Compound & Space group & System & Theory & Remark & Result \\
\hline
Fe1 Mn1 Ni3 Pd2 Pt1 & Pm & at a pressure of 4.5 GPa & hybrid DFT (HSE06) & doubtful: the cell isn't fully relaxed & mean atomic volume 13.4 Å³ per atom \\
MgP₂ (magnesium phosphide) & Cmce & - & DFT (PBEsol) & - & mean atomic volume 18.4 Å³ per atom \\
As1 Mg2 P7 & P1 & uniaxial strain ε = -1% along [001] & hybrid DFT (HSE06) & - & a 5.141 Å; b 5.207 Å; lattice parameter c 7.512 Å; volumetric mass density 2.842 g/cm³; average nearest-neighbor distance 2.271 Å; minimum first-shell coordination distance d_min of Mg 2.590 Å \\
Ba1 O6 Sr1 Ti1 Zr1 & F-43m & uniaxial strain ε = +1.5% along [001] & GLLB-SC & doubtful & directionally averaged hole effective mass (harmonic mean) 1.451 m0 \\